Calculations on Mg4ZnCdO6 (No. 12) with PBE (remark: doubtful: it includes the strain energy of another functional's geometry) yield an enthalpy of mixing ΔH_mix from the Immm end members Mg2ZnO3 and Mg2CdO3 of 6.276 meV per atom.